DFT results

DFT-PBEsol run on YAl₄BN₆ (P3m1) finished: theoretical direct band gap = 2.477 eV